First-principles data

Task: estimate the r2SCAN+D3(BJ) result for Nb substituting for Al (6-fold site) in Pt2Al3 (P-3m1) (1 in 18).
Answer: substitution energy 2.60 eV

Task: estimate the r2SCAN result for cesium replacing potassium (9-fold site) in Ruddlesden-Popper K3Ni2F7 (1 out of 6) (remark: not the ground state).
Answer: substitution energy 0.45 eV

Q: What does HSE06 give for rhenium replacing molybdenum in MoPt3 (P4/mmm, No. 123) (1 out of 9) (remark: doubtful)?
A: The substitution energy is 0.34 eV.

Q: What does GAM give for Sn substituting for In in InGa2AlP4 (P3m1) (1 in 4)?
A: The substitution energy is 1.07 eV.

Task: estimate the r2SCAN result for zinc replacing selenium (site 2 of 3) in ZrSe3 (P2_1/m, No. 11) (1 out of 24) (remark: doubtful: it includes the strain energy of another functional's geometry).
Answer: substitution energy 0.39 eV

Q: What does PET-OMAD-S (machine-learned potential) give for Ti substituting for Hf in Hf2Ga2Al (P4/mbm) (1 in 16)?
A: The substitution energy is 0.22 eV.

Task: estimate the SevenNet-l3i5 (machine-learned potential) result for Pb substituting for Sb (site 2 of 2) in La8Sb5Te (I-4) (1 in 10).
Answer: substitution energy 1.16 eV

Task: estimate the MACE-MPA-0 (machine-learned potential) result for gold replacing magnesium (4-fold site) in Mg6YAg4 (P-6m2, No. 187) (1 out of 18).
Answer: substitution energy -0.53 eV

Q: What does HSE06 give for Sn substituting for In (next to 3 Co and 3 Cu) in CoCuIn3 (P3m1) (1 in 18)?
A: The substitution energy is -0.03 eV.

Task: estimate the SevenNet-0 (machine-learned potential) result for molybdenum replacing chromium in CrFeIr2 (Pmm2, No. 25) (1 out of 8).
Answer: substitution energy -0.32 eV

Q: What does r2SCAN+SOC give for zinc replacing indium in Ba5Pt2In (Fmmm, No. 69) (1 out of 4) (remark: doubtful: it includes the strain energy of another functional's geometry)?
A: The substitution energy is 1.09 eV.

Q: What does r2SCAN+D3(BJ)-ATM give for nitrogen replacing oxygen (site 2 of 4) in CaTiGe2O7 (C2, No. 5) (1 out of 21) (remark: doubtful: it includes the strain energy of another functional's geometry)?
A: The substitution energy is 4.74 eV.

Task: estimate the PET-OMat-S (machine-learned potential) result for aluminum replacing gallium in Ga2S3 (I4_1md, No. 109) (1 out of 16).
Answer: substitution energy -0.97 eV

Q: What does PET-OMAD-S (machine-learned potential) give for Cd substituting for Ti in L12 TiPd3 (Pm-3m) (1 in 8)?
A: The substitution energy is 1.09 eV.

Q: What does PBEsol give for boron replacing carbon in Zr4SiC2 (Cmcm, No. 63) (1 out of 8) (remark: doubtful: it relaxed to a cell whose proportions differ from the given one's by over 8%)?
A: The substitution energy is 0.93 eV.

Task: estimate the SevenNet-0 (machine-learned potential) result for Nb substituting for Al (11-fold site) in Cu2Al3 (P-3m1) (1 in 18).
Answer: substitution energy 0.05 eV

Q: What does HSE06 give for cadmium replacing silver in AgInSn2 (P4/mmm, No. 123) (1 out of 9)?
A: The substitution energy is 0.05 eV.

Task: estimate the r2SCAN result for Mg substituting for Co in C15 TiCo2 (Fd-3m) (1 in 16).
Answer: substitution energy 1.47 eV

Task: estimate the r2SCAN+rVV10 result for selenium replacing tellurium (site 1 of 2) in W3S4Te2 (Cm, No. 8) (1 out of 6).
Answer: substitution energy -0.95 eV

Q: What does r2SCAN+rVV10 give for Ba substituting for Sr in SrFe2OSe2 (Pmmn) (1 in 4) (remark: not the ground state; doubtful: it includes the strain energy of another functional's geometry)?
A: The substitution energy is -0.01 eV.

Q: What does MACE-MPA-0 (machine-learned potential) give for zirconium replacing zinc (site 2 of 2) in 4H-ZnS (P6_3mc, No. 186) (1 out of 16)?
A: The substitution energy is -0.13 eV.

Task: estimate the r2SCAN result for Cl substituting for F (site 2 of 6) in Ba2TiOF6 (Cc) (1 in 24) (remark: doubtful: it includes the strain energy of another functional's geometry).
Answer: substitution energy 2.72 eV

Q: What does SevenNet-l3i5 (machine-learned potential) give for ruthenium replacing indium (site 3 of 4) in In4NP2As (P1, No. 1) (1 out of 16)?
A: The substitution energy is 0.94 eV.

Q: What does r2SCAN+rVV10 give for chromium replacing ruthenium (site 1 of 2) in PbSnRu2O6 (R3, No. 146) (1 out of 6)?
A: The substitution energy is -3.73 eV.